First-principles data

crystal, space group, case, method, remark, result
tetragonal Zr₂WAl₂, No. 127, at the lattice parameters of Zr₂WSi₂, HSE12s, -, density of states N(E) averaged over approximately EF ± 0.2 eV 0.519 states/eV per atom
hexagonal YIrAl, No. 189, -, HSEsol, -, density of states N(E) averaged over approximately EF ± 0.2 eV 0.567 states/eV per atom
tetragonal TaV₄W₅, No. 123, -, LAK, -, density of states N(E) averaged over approximately EF ± 0.2 eV 0.800 states/eV per atom
tetragonal ZrNiGe₄, No. 123, under biaxial strain of +2% in the (001) plane, rMS-RPBEl, -, density of states N(E) averaged over approximately EF ± 0.2 eV 0.427 states/eV per atom
orthorhombic IrRh₂Fe₃Pt₂, No. 69, -, DFT-r2SCAN, -, density of states N(E) averaged over approximately EF ± 0.2 eV 0.508 states/eV per atom; electron spin polarization in an energy window around EF 5.55 %; maximum local spin moment 3.225 μB
tetragonal MnNi₇, No. 139, at the lattice parameters of MnFe₇, OFR2, -, density of states N(E) averaged over approximately EF ± 0.2 eV 1.503 states/eV per atom; electron spin polarization in an energy window around EF -50.52 %; maximum local spin moment 3.402 μB
tetragonal Ba₂IrCuO₆, No. 87, under biaxial strain of +3% in the (100) plane, DFT-PBEsol, "doubtful: a missing or small moment may come from starting with too little spin, or none", density of states N(E) averaged over approximately EF ± 0.2 eV 1.054 states/eV per atom; maximum local spin moment 0.000 μB; strain energy per atom 13.46 meV/atom
tetragonal PtNi₂Cu₂Al₅, No. 99, -, DFT-r2SCAN, -, density of states N(E) averaged over approximately EF ± 0.2 eV 0.291 states/eV per atom; VRH shear modulus G 55.45 GPa; Young's modulus E in the Hill approximation 149.3 GPa; C11 202.7 GPa; C12 125.7 GPa; C13 156.3 GPa